Simulation summary

formula & symmetry & system & theory & remark & result \\
\hline
the gas-phase protolysis NbF5 + CH3C(O)OH → Nb(CH3C(O)O)F4 + HF & - & - & r²SCAN-D4//ωB97X-D3(BJ) & the same calculation in ωB97M-V missed its lab check on transition metals' reaction enthalpies & enthalpy change of the reaction at 298 K -2.1 kJ/mol \\
W diffusion along the coincidence interface of Ru(0001) with bcc Ta(110) & - & 6:5 surface cells in registry, relative rotation 19.5°, tantalum strained by 0.2% and -1.8% & PBEsol & the same calculation in r2SCAN missed its lab check; an idealized interface; metastable, as the host can rebuild around the defect & E$_{m}$ of the substitutional W–Ru vacancy pair along [2$\bar{1}$$\bar{1}$0] 2.35 eV; E$_{m}$ of the substitutional W–Ru vacancy pair along [01$\bar{1}$0] 2.51 eV \\
sapphire (Al$_{2}$O$_{3}$) & - & Al self-interstitial (Al$_{\mathrm{i}}$), charge +3, S6 symmetry, atom: the defect's Al, with 6 O and 2 Al as neighbours & PBEsol at r²SCAN's lattice & - & Einstein wavenumber ν̃_E in the stiffest direction with the remaining atoms held fixed 639 cm^-1 \\
wurtzite AlN & P63mc & Y on Al's site next to interstitial N, charge +3, C1 symmetry, local vibrational mode: the highest of 2, mainly a stretch of N-N & PBEsol at r²SCAN's lattice & the structure may be metastable in r2SCAN & harmonic wavenumber 1485 cm^-1 \\
GeH(OH)$_{2}$-SiH$_{3}$ + ClO⁻ intermediate of aqueous Ge-Si bond oxidation (cluster model of SiGe) & - & 3 further explicit waters, etchant at 1 mol/L, multistep oxidation; at this point: with the bond whole & B3LYP-D4/C-PCM & - & Ge–Si_LG distance (LG: leaving group) 2.562 angstrom \\
the reaction SiH2I2* → SiHI2* + H* on Si-terminated CoSi2(111) precovered with 6.3 I per nm² & - & 1.12 nm² cell & rev-vdW-DF2 & this method missed its lab check on clean surfaces' barriers; the layer rearranges into a lower form than its reference; the layer has a lower arrangement that the search missed & reverse E$_{a}$ relative to isolated adsorbed products 0.96 eV \\
gaseous SnCl2(NHMe2) & - & name: dichloro(dimethylamine)tin & G0W0@ωB97X-D3(BJ)//ωB97X-D3(BJ) & - & IE of occupied level 1, numbered from the top with degenerate levels merged 9.0 eV \\
layered hexagonal AlN alloyed with Ca and Zr (8.33% and 8.33% of the cation sublattice, respectively), flat layers imposed & - & epitaxial constraint: wurtzite-phase (0001), biaxial strain -3%, single quasirandom configuration, Al$_{40}$Ca$_{4}$Zr$_{4}$N$_{48}$ & r²SCAN+rVV10 & not checked against measurements & film energy relative to the wurtzite-type film 581.2 meV per formula unit \\
bare cubic TaN(100), distorted & - & surface Ta atom (bonded to 5 N and H, and to C of the adsorbate; 0.7 Å below the adsorbate-free surface's top heavy atom) beside intact adsorbed Pt(MeCp)Me3, coverage 0.65 per nm² & PBEsol ΔSCF on r²SCAN+rVV10 geometries & its lab check passed, but had no case like this; the thin slab distorts; the surface is metastable, as it has a lower form; partly dissociated, with a bond stretched by over 18%; the slab is probably too thin, so it may be 0.4 eV off & ΔBE(Ta 4f7/2) vs. the substrate peak -0.02 eV \\
the reaction Al(CH3)2Cl* → Al(CH3)2* + Cl* on Al-terminated γ-TiAl(110) precovered with 3.7 CH3CH(CH3)O per nm² & - & 1.37 nm² cell & harmonic transition-state theory on r²SCAN+rVV10//rev-vdW-DF2 & the same calculation in rev-vdW-DF2 missed its lab check on clean surfaces' barriers; the layer rearranges into a higher form than its reference, and a lower one may exist; the search may have missed a lower arrangement of the layer; any barrier to entering the layer is left out; no saddle, as the path falls straight to the products; the slab's lower magnetic state isn't used; may be too fast, as any rise to the separated fragments isn't counted & common logarithm of the reaction probability per surface collision from the gas phase at 300 °C, layer blocking not included -3.6 \\
Ir atom inserted into amorphous Ta$_{2}$O$_{5}$ & - & q = -1 e, Fermi level in mid-gap, arithmetic mean over the global-minimum sites of the cells & r²SCAN+rVV10 on r²SCAN geometries & not checked against measurements; a learned potential made the glass & solution energy with bulk iridium as the reference state 3.78 eV; solution energy (atomic Ir reference) -3.80 eV \\
V_Ga near the HfO$_{2}$/GaAs(110) interface & - & 5.0 Å into the GaAs from interface 2, the lower (110) face of GaAs against HfO2, at a site bonded to 4 As, Fermi level at the VBM of GaAs, against α-Ga & HSE06 & one site in one model; a broken-symmetry spin state; a hybrid's energy for a metal is a doubtful reference; not checked against measurements & formation energy (q = -1) 4.20 eV \\
clean Ir(111) & - & band of the antisymmetric deformation of CH3 bonded to Pt (mixed with the antisymmetric deformation of CH3 bonded to C; antisymmetric deformation of CH3 bonded to Ir; 5 modes per cell) at the reacting site after the step Pt(MeCp)Me3 → Pt(MeCp)Me2* + Me*, 1.0 nm² surface cell & r²SCAN+rVV10 & not checked against measurements; other bonds also changed, which the equation doesn't show; the product may have lower forms & out-of-plane IR intensity per cell 1.5 km/mol \\
rock salt PbSe & No. 225 & substitutional F impurity at the Se site (F$_{\mathrm{Se}}$) & r²SCAN+rVV10 & - & net atomic charge of F from Bader analysis, defect charge state +1 -0.82 e \\
gaseous ScPhCl2 & - & name: dichloro(phenyl)scandium & binary-encounter-Bethe (BEB) theory on G0W0 levels//ωB97X-D3(BJ) & not checked against measurements & maximum total EI cross section 24.2 Å²; electron energy E$_{max}$ at peak ionization cross section 70 eV \\
breaking of the In-As bond in a cluster model of InAs, In(OH)$_{2}$(H$_{2}$O)-AsH$_{2}$, on reaction with HBr in the aqueous phase & - & pathway with the new ligand coordinating to the metal first, 3 additional explicit waters, preformed etchant complex at 1 mol/L & ωB97M-V/C-PCM//B3LYP-D4 & this method missed its lab check; includes the metal's uptake of water; the metal may hold too few waters & first transition-state free energy referenced to the reactants at infinite separation (indium–bromine bond formation, 25 °C) -66.3 kJ/mol; free energy of intermediate 2, with the bond unbroken and a new non-aqua ligand on the metal centre, relative to the isolated reactants at 25 °C -35.5 kJ/mol; ΔG$_{PC}$ relative to isolated reactants (T = 25 °C) -39.3 kJ/mol \\
6-fold site of α-AlF$_{3}$(01$\bar{1}$2) & - & ligand transfer F* + BCl3 → Cl* + BFCl2, which hands Cl to a top Al atom (originally bonded to 6 F), 1.92 nm² supercell & HSE06-D3(BJ)//r²SCAN+rVV10 & r2SCAN+rVV10 missed its lab check on barriers; a lower path may exist & activation energy E$_{a}$, referenced to the adsorbed state 0.81 eV; transition state energy with respect to the separated reactants -0.16 eV; reverse barrier from an intermediate 0.68 eV \\
MgF2(110) & - & ligand transfer F* + TiCl4 → Cl* + TiFCl3, which hands Cl to a top Mg atom (originally bonded to 5 F), 1.58 nm² cell & RPBE//r²SCAN+rVV10 & r2SCAN+rVV10 missed its lab check on barriers; no saddle was found; the ligand ends on another atom & activation energy E$_{a}$, referenced to the adsorbed state 0.11 eV \\
Ga$_{2}$O$_{3}$ in the amorphous state & - & O atom (bonded to 3 Ga; 3.89 Å from the defect) at an O vacancy (charge 0; the missing O was bonded to 3 Ga; nearest metals Ga at 1.4 Å, Ga at 1.8 Å, Ga at 2.2 Å, Ga at 2.8 Å and Ga at 3.0 Å) & r2SCAN & such values missed their lab check; a learned potential made the glass & ¹⁷O quadrupole coupling constant (C_Q) 5.20 MHz; asymmetry parameter η of the electric field gradient tensor 0.13 \\
dmap adsorbed on Al/Ni-terminated NiAl(110) precovered with 2.4 dmap per nm² & - & 1.64 nm² cell, dmap: 1-dimethylamino-2-propoxide & r²SCAN+rVV10//rev-vdW-DF2 & the same calculation in rev-vdW-DF2 missed its lab check on clean surfaces; the layer rearranges into a higher form than its reference, and a lower one may exist; the layer has a lower arrangement that the search missed & E$_{f}$ (vs. CH$_{4}$(g), H$_{2}$O(g), NH$_{3}$(g), H$_{2}$(g)) 4.71 eV \\
clean Cu(110) & - & band of the rock of CH3 bonded to N (the 2nd highest in wavenumber of 4 such; one mode per cell) at the reacting site after the step SiMe3(NMe2) → SiMe3* + NMe2*, 1.1 nm² surface cell & r²SCAN+rVV10 & such values missed their lab check in r2SCAN+rVV10; the product may have lower forms & harmonic wavenumber 1136 cm^-1; harmonic frequency of the deuterated isotopologue (D replacing H) 916 cm^-1 \\
protonolysis reaction MoH(O)$_{2}$Br(g) + H$_{2}$(g) → MoH$_{2}$(O)$_{2}$(g) + HBr(g) & - & - & collision-limit rate theory on ωB97M-V//ωB97X-D3(BJ) & this method missed its lab check on rates; no saddle was found, and the real rate may be far lower & decadic logarithm of an upper limit on the reaction rate constant in cm³ per molecule per second at 100 °C in the high-pressure limit -27.7; decadic logarithm of an upper limit on the reaction rate constant in cm³ per molecule per second at 200 °C in the high-pressure limit -23.7; decadic logarithm of an upper limit on the reaction rate constant in cm³ per molecule per second at 300 °C in the high-pressure limit -21.0; decadic logarithm of an upper limit on the reaction rate constant in cm³ per molecule per second at 400 °C in the high-pressure limit -19.2 \\
tetragonal Nb$_{4}$N$_{3}$ & No. 139 & interstitial Sn (Sn$_{\mathrm{i}}$) & r2SCAN & - & net Bader charge of tin -0.55 e; local magnetic moment on Sn 0 μ_B; Ω$_{rel}$ 21.9 Å³; shortest Sn-Nb interatomic distance 2.50 angstrom; shortest Sn-N interatomic distance 3.04 angstrom \\
monoclinic HfO2 & P21/c & W on Hf's site next to a vacancy of O, charge -1, spin 3/2, on the O site with 3 Hf at a mean 2.08 Å, about C1 symmetry, nucleus: O with 1 W at 2.13 Å and 3 Hf at 2.13 to 2.21 Å, 2.13 Å from the atom with the most spin & r²SCAN on HSE06 geometries & - & ¹⁷O C$_{Q}$ -1.63 MHz; Voronoi atomic spin population ρ 0.141 electrons \\
amorphous GaZnO_x (Ga/Zn = 5/1) & - & O atom (bonded to 3 Ga; 3.61 Å from the defect) at interstitial H (charge -1; as a hydroxyl; nearest metals Ga at 2.4 Å, Ga at 2.5 Å, Ga at 2.8 Å, Ga at 3.0 Å and Ga at 3.2 Å) & HSE06 on r²SCAN geometries & such values missed their lab check; a learned potential made the glass; metals trap two of the electrons; includes a lasting rearrangement of the glass & ¹⁷O quadrupole coupling constant (C_Q) 5.34 MHz \\
Na$_{2}$Si$_{2}$O$_{5}$ in the amorphous state & - & reaction Si-O + HF → Si-F + H-O of one molecule with one Si-O bond, single typical site: bond length 1.61 Å, Si under attack with 4 O neighbors, departing O with 2 Si neighbors and a bond angle of 162° & r²SCAN+rVV10 & a learned potential made the glass; other bonds change too; leaves out any barrier to the bond's final parting; a higher saddle may lie on the way & zero-point correction to E$_{TS}$, with the free gas and the empty glass as reference 0.05 eV \\
Ti grain-boundary diffusion in fcc Al along the Σ5 (310)[001] symmetric tilt boundary & - & - & RPBE & the same calculation in r2SCAN missed its lab check; may depend on the cell's width & activation energy difference relative to bulk diffusion, along the easiest direction -0.76 eV; activation energy of the triple product sδD_gb minus that of bulk diffusion (easiest direction) -0.82 eV \\
bilayer of α-In$_{2}$Se$_{3}$-type In$_{2}$S$_{3}$ (fourfold side up) on α-In$_{2}$Se$_{3}$-type In$_{2}$S$_{3}$ (fourfold side down) sliding from AbBcA BaCcB to AbBcA CbAaC stacking & - & strain: -4% biaxial, stacking order: bottom → top, anions: uppercase & rev-vdW-DF2 & not checked against measurements; a layer's own planes slip at some shifts, so it may keep its form only by symmetry; this method probably binds layers somewhat too strongly; a change to the β form may be easier than sliding & sliding energy barrier 16.77 meV per unit cell; interlayer sliding barrier per unit area 1.388 meV/Å^2 \\
water attack on B(OH)$_{2}$–OSi(OH)$_{3}$ with B–O bond rupture in the aqueous phase (molecular model of borosilicate glass) & - & in neat water with 2 additional explicit waters, associative route & PBE0-D3(BJ)/SMD//B3LYP-D4 & this method missed its lab check; the change with temperature is unreliable & log10 of the Eyring rate constant per bond (s⁻¹) in pure water at 80 °C 1.6; log10 of the Eyring rate constant per bond (s⁻¹) in pure water at 160 °C 1.8 \\
reaction Ni(Cp)* + H* → Ni* + CpH* on Ni(111) & - & - & harmonic transition-state theory on r²SCAN+rVV10//rev-vdW-DF2 & the same calculation in rev-vdW-DF2 missed its lab check on barriers; the saddle is only one stage's, and another may be higher; DFT didn't follow the whole path & base-10 logarithm of the per-site forward rate constant in s⁻¹ at 200 °C and unit coverages -0.9; base-10 logarithm of the per-site forward rate constant in s⁻¹ at 300 °C and unit coverages 1.4; base-10 logarithm of the per-site forward rate constant in s⁻¹ at 400 °C and unit coverages 3.0; log10 of the reverse rate constant in s⁻¹ at 300 °C, per site at unit coverages 10.4 \\
bilayer of BiTeCl (Cl-Bi-Te from the bottom) on BiTeCl (Te-Bi-Cl from the bottom) sliding from AbC AcB to AbC BaC stacking & - & atomic planes listed from the bottom, A/B/C for anions and a/b/c for cations & rev-vdW-DF2 & not checked against measurements; sensitive to the choice of valence shells & energy per unit area required to separate the layers 12.17 meV/Å^2; sliding energy barrier 24.33 meV per unit cell; interlayer sliding barrier per unit area 1.555 meV/Å^2; maximum lateral force per unit area during interlayer sliding 326 MPa \\
single Sn adatom on 1L-WS$_{2}$ & - & - & PBEsol & the same calculation in r2SCAN+rVV10 missed its lab check on metal adatoms & E$_{ad}$, free-atom reference (negative for exothermic adsorption) -1.022 eV \\